Computed values

Task: estimate the r2SCAN+rVV10 result for TaCl5(ads) on bare monoclinic-phase HfO2(001) (molecular adsorption, coverage 0.95 nm⁻²) (remark: the surface is metastable, as it has a lower form; at best metastable, as a reacted form is lower in r2SCAN+rVV10).
Answer: shortest Cl_ads–Hf_surf bond distance 2.79 Å, shortest Ta_ads–O_surf bond distance 1.88 Å and largest change in d(Ta–Cl) from the free to the adsorbed molecule 0.226 Å

Task: estimate the rev-vdW-DF2 result for AlH2I* → AlH2* + I*, Al/Cu-terminated η2-CuAl(001), axes b < c < a (remark: this method missed its lab check).
Answer: activation energy from the adsorbed reactant 0.09 eV and transition-state energy relative to the gas-phase reactant -2.12 eV

Q: What does r2SCAN on HSE06 geometries give for aluminum substituting for gallium adjacent to fluorine substituting for nitrogen (AlGa–FN) in GaN (charge +1, spin 1/2, about Cs symmetry, nucleus: N with 4 Ga at 1.94 Å, 1.94 Å from the atom with the most spin) (remark: this charge is never the stable one)?
A: The ¹⁴N NQCC is -0.12 MHz and the N↑ − N↓ in the atom's Voronoi cell is 0.081 electrons.

Task: estimate the DD-r2SCAN result for silicon substituting for aluminum (SiAl) in theta-Al2O3 (C2/m) (4-fold O-coordinated Al site, mean distance 1.77 Å, total magnetic moment 0 μB for q = +1 and 1 μB for q = 0) (remark: one charge is never the lowest (negative U)).
Answer: (+/0) defect level above the top of the valence band 7.50 eV and (+/0) defect level below the bottom of the conduction band 1.15 eV

Q: What does TASK on r2SCAN geometries give for AlN:Ga (P63mc, [Ga] = 1.3×10²¹ cm⁻³, 2.78% of Al sites) (periodic dopants in charge state q = 0, undoped lattice parameters from r2SCAN, w/o SOC) (remark: not checked against measurements)?
A: The M_rms·V_cell for dopant scattering of electrons (q = 0.63 Å⁻¹, states 0.80 eV from Ec) is 31 eV Å³.

Task: estimate the RPBE on rescaled r2SCAN geometries result for (111) cleavage through a layer of substitutional In on Ir sites in Ir (Fm-3m) (In areal density 3.91 nm⁻², i.e. 1 per 4 in-plane primitive cells, uncharged cell, interlayer spacing 2.22 Å at the cut) (remark: the same calculation in r2SCAN missed its lab check).
Answer: change in relaxed ideal work of fracture per In atom (energy at the new surface minus that in the bulk, negative if embrittling) -1.55 eV and relative change in relaxed work of separation with respect to the pure crystal -22.8 %

Q: What does r2SCAN+rVV10 with HSE06 band edges give for carbon substituting for arsenic (CAs) in ordered AlSb0.75As0.25 (P-43m) (ordered alloy, elemental reference states for all atomic chemical potentials) (remark: not checked against measurements)?
A: The formation energy for EF in the middle of the band gap is 2.32 eV and the thermodynamically stable charge state at EF = E_VBM + Eg/2 is -1 e.

Q: What does LAK on r2SCAN geometries give for an In atom (neighbours O at 2.08, 2.13, 2.17 and 2.27 Å; H at 2.00 Å; nearest metal Zn at 3.01 Å; 2.0 Å from the defect) at an O vacancy holding one H (charge 0; as H on metal; the missing O was bonded to 2 In and 2 Zn; nearest metals In at 1.7 Å, In at 2.1 Å, Zn at 2.5 Å, Zn at 2.7 Å and Zn at 2.9 Å) in amorphous In-Ga-Zn oxide (In:Ga:Zn = 5:1:6) (remark: a learned potential made the glass; it may ionize in a larger cell; this form is never the stable one in HSE06)?
A: The atomic s spin population ρs in the PAW sphere is 0.010 electrons, the spin-up minus spin-down p occupancy of the atom's PAW sphere is 0.020 electrons and the d component of the site-projected spin magnetisation (PAW sphere) is 0.009 electrons.

Task: estimate the optB88-vdW//rev-vdW-DF2 result for RuCl2(CO)3 adsorbed on Ru(0001) precovered with 13.8 Al per nm² (1.02 nm² cell) (remark: the same calculation in rev-vdW-DF2 missed its lab check on clean surfaces; an adsorbed state may be short-lived; it may split as it lands).
Answer: adsorption energy (negative values indicate binding) -3.63 eV and ΔΔE_ads vs. clean surface (positive = weaker binding) 1.12 eV

Task: estimate the HISS result for O vacancy decorated with 2 H atoms near the (001) interface of monoclinic HfO2 on amorphous SiO2 (located in the monoclinic-phase HfO2, 0.7 Å off interface #1) (remark: one site in one model; not checked against measurements).
Answer: energy required to remove 2 H as free atoms, with the charge staying at +2 5.18 eV, energy required to remove 2 H as free atoms, with the charge staying at +1 3.89 eV, energy required to remove 2 H as free atoms, with the charge staying at 0 5.99 eV, binding energy (positive if bound) relative to 2 free H atoms (Fermi level at mid-gap of monoclinic HfO2) 5.18 eV and binding energy (positive if bound) relative to 2 free H atoms (Fermi level at the CBM of monoclinic HfO2) 6.43 eV

Q: What does r2SCAN+rVV10 give for layered hexagonal (held flat) ZnO with Ge on 2.08% of the cation sites and compensating vacancies on 2.08% of the cation sites (stress-free, one quasi-random Zn46GeO48 cell)?
A: The mean Bader net atomic charge on zinc is 1.31 e, the mean Bader net atomic charge on germanium is 2.45 e and the mean Bader net atomic charge on oxygen is -1.31 e.

Task: estimate the HSE06 result for yttrium substituting for zirconium (YZr) in ordered Hf0.5Zr0.5O2 (Pc) (net magnetization 1 μB (q = 0), 0 μB (q = -1)) (remark: the same atoms are lower as another defect; the host also self-traps holes; such energies were too low in their lab check).
Answer: vertical photoionisation energy for hole release from charge state 0 1.93 eV